DFT results

Q: What does PBEsol give for a (101) film of Y5RuAg4 (about 10 Å thick (on the ordered crystal's own axes))?
A: The lattice parameter along the a axis is 3.500 Å, the lattice parameter b is 18.40 Å, the mean nearest-neighbour distance is 2.936 Å and the vertical distance between the top and bottom atoms is 9.925 Å.

Task: estimate the HSE06 result for a (100)-oriented film of W₂RuNi (thickness ≈ 8 Å, indexed as {110} in the underlying tetragonal cell, Ir substituted for the outermost Ni).
Answer: vacuum work function 4.91 eV

Task: estimate the PBEsol result for a Mn substitutional on Ni (Mn_Ni) in Ni₃In (space group Pm3̄m) (16.7% Mn doping).
Answer: electronic density of states near the Fermi level (within about 0.4 eV) 0.744 states/eV per atom, spin polarization P close to the Fermi level -35.11 %, total magnetic moment per cell 4.931 μ_B and largest atomic spin magnetic moment 3.568 μ_B

Q: What does LDA give for the (110) surface of MgYHgTl (space group F4̄3m) (15.3 Å thick)?
A: The vacuum work function is 4.09 eV.

Q: What does HSEsol give for CaLa₂Cu₂O₆ (space group I4/mmm)?
A: The calculated Eg is 0.00 eV.

Task: estimate the r²SCAN result for the (112̄0) surface of Ba₄PdCuZn₂ (space group P6̄m2) (6.7 Å thick).
Answer: vacuum work function 2.49 eV

Q: What does GW (G0W0 from r2SCAN) give for a Hg substitutional on Cd (Hg_Cd) in Cu₂CdGeSSe₃ (space group P1) (on 1 of 5 sublattice sites)?
A: The calculated largest spacing between adjacent energy levels near the Fermi level is 0.333 eV and the calculated HOMO-LUMO energy gap ΔEHL is 0.333 eV.

Q: What does PBEsol give for Fe substituting for Pt in Ca3PtZn3 (space group P-1) (1 in 4)?
A: The electronic density of states near the Fermi level (within about 0.4 eV) is 0.681 states/eV per atom, the spin polarization P close to the Fermi level is -11.64 %, the total magnetic moment per cell is 1.637 μ_B and the largest atomic spin magnetic moment is 2.058 μ_B.

Q: What does HSE06 give for a C substitutional on Si (C_Si) in Zr₂MoSi₂ (space group P4/mbm) (on 1 of 12 sublattice sites)?
A: The electronic density of states near the Fermi level (within about 0.4 eV) is 0.276 states/eV per atom.

Q: What does vdW-DF-C09 give for a neutral native Ru interstitial (Ruᵢ) in La₉Ru₄In₅ (space group I4/mmm) (36-site supercell)?
A: The electronic density of states near the Fermi level (within about 0.4 eV) is 0.731 states/eV per atom.

Task: estimate the WC result for a neutral Li vacancy (V_Li) in LiCuAl₂Se₄ (space group I4̄2m) (32-site supercell) (remark: doubtful).
Answer: total magnetic moment per cell 0.325 μ_B and largest atomic spin magnetic moment 0.059 μ_B

Q: What does HSE06 give for a Mo substitutional on vanadium (Mo_V) (site 1 of 2) in HfTi₅V₂N₄ (space group Pm) (25% Mo doping)?
A: The electronic density of states near the Fermi level (within about 0.4 eV) is 0.354 states/eV per atom.

Task: estimate the HSE12 result for the (100) surface of TaCo₄Al₃ (space group I4/mmm) (10.2 Å thick).
Answer: calculated Eg 0.00 eV

Task: estimate the r²SCAN result for a Se substitutional on Te (Se_Te) in PdTe (space group R3̄m) (on 1 of 14 sublattice sites).
Answer: electronic density of states near the Fermi level (within about 0.4 eV) 0.492 states/eV per atom

Q: What does HSE06 give for a vanadium substitutional on Cr in Ti₂CrCN₂ (space group I4mm) (20% V doping) (remark: not the ground state; doubtful)?
A: The total magnetic moment per cell is 7.445 μ_B and the largest atomic spin magnetic moment is 2.665 μ_B.

Q: What does SOGGA11 give for a Cd substitutional on In (Cd_In) (next to 3 Bi, 6 In and 3 Sn) in In₃SnBi (space group C2/m) (on 1 of 18 sublattice sites) (remark: doubtful: it includes the strain energy of another functional's geometry)?
A: The substitutional energy is 0.22 eV.

Q: What does WC give for a Si substitutional on P (Si_P) (site 1 of 2) in Ga₄NP₃ (space group Pmm2) (on 1 of 12 sublattice sites)?
A: The calculated HOMO-LUMO energy gap ΔEHL is 0.000 eV.

Task: estimate the r2SCAN+SOC result for W2RuPt (space group I4/mmm).
Answer: electronic density of states near the Fermi level (within about 0.2 eV) 0.422 states/eV per atom and average band velocity magnitude at EF 6.864 10⁵ m/s

Task: estimate the PBEsol result for neutral Si on the Fe site (Si_Fe) (site 3 of 6) in Fe₁₄CoSi (space group Cmmm) (32-site supercell).
Answer: electronic density of states near the Fermi level (within about 0.4 eV) 0.921 states/eV per atom, spin polarization P close to the Fermi level 6.00 %, total magnetic moment per cell 59.65 μ_B and largest atomic spin magnetic moment 2.264 μ_B

Q: What does r²SCAN give for the (101) surface of Mg₂Pt (space group I4/mcm) (18.9 Å thick) (remark: doubtful)?
A: The electronic density of states near the Fermi level (within about 0.2 eV) is 0.314 states/eV per atom.

Task: estimate the r²SCAN result for the (112̄0) surface of Ti₂Nb₂C₃N (space group R3̄m) (4.6 Å thick).
Answer: vacuum work function 3.83 eV

Task: estimate the mBEEF result for HfMn₂Pt₉ (space group P4/mmm).
Answer: electronic density of states near the Fermi level (within about 0.4 eV) 0.666 states/eV per atom, spin polarization P close to the Fermi level 21.70 % and largest atomic spin magnetic moment 4.169 μ_B

Task: estimate the PBEsol result for Ba substituting for K in K4AuCuAs2 (space group C2/m) (1 in 16).
Answer: calculated largest spacing between adjacent energy levels near the Fermi level 0.979 eV and calculated HOMO-LUMO energy gap ΔEHL 0.000 eV

Task: estimate the PET-OMat-S (machine-learned potential) result for a Li substitutional on Al (Li_Al) in B2 RuAl (space group Pm3̄m) (on 1 of 16 sublattice sites).
Answer: substitutional energy 2.30 eV

Q: What does MACE-MPA-0 (machine-learned potential) give for Hf₂Co₃Ge (space group P6₃/mmc) (remark: without LO-TO splitting)?
A: The highest Γ-point phonon frequency is 286 cm-1.

Task: estimate the PET-OMat-S (machine-learned potential) result for the (110) surface of CuInS₂ (space group Pnma) (9.2 Å thick).
Answer: specific surface energy 0.25 J m-2

Q: What does vdW-DF3-opt2 give for the (110) surface of lautite (CuAsS) (7.1 Å thick) (remark: doubtful: it includes the strain energy of another functional's geometry)?
A: The specific surface energy is 0.72 J m-2.

Task: estimate the r2SCAN+SOC result for neutral Mo on the Pd site (Mo_Pd) (next to 2 Mg, 2 Mo and 8 Pd) in MgMoPd₆ (space group P4/mmm) (32-site supercell).
Answer: electronic density of states near the Fermi level (within about 0.4 eV) 0.585 states/eV per atom

Task: estimate the r2SCAN+SOC result for a neutral Zn-on-In antisite in ZrRhZnIn (space group F-43m) (32-atom cell).
Answer: electronic density of states near the Fermi level (within about 0.4 eV) 0.440 states/eV per atom

Task: estimate the r2SCAN+D3(BJ)-ATM result for a neutral Cu vacancy in BaCuGa3 (space group I4mm) (25-atom cell).
Answer: electronic density of states near the Fermi level (within about 0.4 eV) 0.410 states/eV per atom

Task: estimate the MS1 result for a neutral Pd vacancy (site 2 of 4) in Pd7In3 (space group C2/m) (30-atom cell).
Answer: electronic density of states near the Fermi level (within about 0.4 eV) 0.375 states/eV per atom

Q: What does PET-OMAD-S (machine-learned potential) give for the (110) surface of Mg₄La₂PtAg (space group Amm2) (5.8 Å thick)?
A: The specific surface energy is 0.95 J m-2.